Calculations on Na2ScSbTe4 in P2/m with LDA yield a theoretical band gap E_g of 0.9 eV.

Calculations on tetragonal rutile stannic oxide with HSE yield a theoretical band gap E_g of 2.9 eV. Experimentally, SnO2 (P42/mnm) has a band gap of 3.6 eV (bulk).